Calculated properties

Q: What does r²SCAN give for a V_O + NH complex near the a-HfO₂/a-InGa₃Zn₂O₈ interface (within non-crystalline HfO₂, 0.2 Å from interface no. 1) (remark: one site in one model; includes a wider rearrangement of the stack; a lower structure may be missing; the passivant doesn't stay bonded at the defect; not checked against measurements)?
A: The passivation reaction energy (negative if exothermic) exchanging atoms with N2 molecules and H2 molecules (Fermi level at mid-gap of amorphous InGa3Zn2O8) is -0.74 eV and the passivation reaction energy (negative if exothermic) from NH3, releasing H2 (Fermi level at mid-gap of amorphous InGa3Zn2O8) is 0.25 eV.

Task: estimate the r²SCAN result for a V_O + NH complex near the a-HfO₂/a-In₂O₃ interface (within non-crystalline In₂O₃, 0.6 Å from interface no. 1) (remark: one site in one model; a lower structure may be missing; the passivant doesn't stay bonded at the defect; includes a wider rearrangement of the stack; not checked against measurements).
Answer: passivation reaction energy (negative if exothermic) exchanging atoms with N2 molecules and H2 molecules (Fermi level at mid-gap of amorphous In2O3) 0.80 eV and passivation reaction energy (negative if exothermic) from NH3, releasing H2 (Fermi level at mid-gap of amorphous In2O3) 1.79 eV

Q: What does r²SCAN give for an O vacancy with added NH near the interface of amorphous SiO2 on amorphous InGaZnO4 (model 2) (5.7 Å into the amorphous SiO2 from interface 2) (remark: one site in one model; not checked against measurements)?
A: The passivation reaction energy (negative if exothermic) exchanging atoms with N2 molecules and H2 molecules (Fermi level at mid-gap of amorphous InGaZnO4) is -1.70 eV and the passivation reaction energy (negative if exothermic) from NH3, releasing H2 (Fermi level at mid-gap of amorphous InGaZnO4) is -0.71 eV.

Q: What does HSE give for a regular Si-Si bond with added NH near the interface of Si4O5N2 on Si(001) (1.0 Å from interface 1 on the Si side) (remark: one site in one model; a lower structure may be missing; not checked against measurements)?
A: The passivation reaction energy (negative if exothermic) exchanging atoms with N2 molecules and H2 molecules (Fermi level at mid-gap of Si) is -1.77 eV and the passivation reaction energy (negative if exothermic) from NH3, releasing H2 (Fermi level at mid-gap of Si) is -0.66 eV.

Q: What does HISS give for a V_O + NH complex near the a-HfO₂/a-In₃GaZn₂O₈ interface (within non-crystalline In₃GaZn₂O₈, 0.5 Å from interface no. 1) (remark: one site in one model; a lower structure may be missing; not checked against measurements)?
A: The passivation reaction energy (negative if exothermic) exchanging atoms with N2 molecules and H2 molecules (Fermi level at mid-gap of amorphous In3GaZn2O8) is 0.04 eV and the passivation reaction energy (negative if exothermic) from NH3, releasing H2 (Fermi level at mid-gap of amorphous In3GaZn2O8) is 1.27 eV.

Q: What does HSE give for an O vacancy with added NH near the interface of amorphous Al2O3 on amorphous InGaZnO4 (0.7 Å into the amorphous InGaZnO4 from interface 2) (remark: one site in one model; a lower structure may be missing; the passivant doesn't stay bonded at the defect; includes a wider rearrangement of the stack; not checked against measurements)?
A: The passivation reaction energy (negative if exothermic) exchanging atoms with N2 molecules and H2 molecules (Fermi level at mid-gap of amorphous InGaZnO4) is 0.92 eV and the passivation reaction energy (negative if exothermic) from NH3, releasing H2 (Fermi level at mid-gap of amorphous InGaZnO4) is 2.03 eV.

Q: What does r²SCAN give for a regular Si-Si bond with added NH near the interface of nitrided SiO2 on Si(001) (1.2 Å from interface 1 on the Si side) (remark: one site in one model; a lower structure may be missing; not checked against measurements)?
A: The passivation reaction energy (negative if exothermic) exchanging atoms with N2 molecules and H2 molecules (Fermi level at mid-gap of Si) is -1.61 eV and the passivation reaction energy (negative if exothermic) from NH3, releasing H2 (Fermi level at mid-gap of Si) is -0.62 eV.

Q: What does HISS give for an O vacancy with added NH near the interface of amorphous HfO2 on amorphous InGaZn4O7 (0.2 Å into the amorphous HfO2 from interface 1) (remark: one site in one model; the defect moves or rebonds away from this site; a lower structure may be missing; the passivant doesn't stay bonded at the defect; includes a wider rearrangement of the stack; not checked against measurements)?
A: The passivation reaction energy (negative if exothermic) exchanging atoms with N2 molecules and H2 molecules (Fermi level at mid-gap of amorphous InGaZn4O7) is 1.40 eV and the passivation reaction energy (negative if exothermic) from NH3, releasing H2 (Fermi level at mid-gap of amorphous InGaZn4O7) is 2.63 eV.

Q: What does HISS give for an O vacancy with added NH near the interface of amorphous Al2O3 on amorphous InGaZn4O7 (0.2 Å into the amorphous Al2O3 from interface 1) (remark: one site in one model; a nearby site is lower; a lower state of another sort isn't counted; a lower structure may be missing; not checked against measurements)?
A: The passivation reaction energy (negative if exothermic) exchanging atoms with N2 molecules and H2 molecules (Fermi level at mid-gap of amorphous InGaZn4O7) is 0.48 eV and the passivation reaction energy (negative if exothermic) from NH3, releasing H2 (Fermi level at mid-gap of amorphous InGaZn4O7) is 1.70 eV.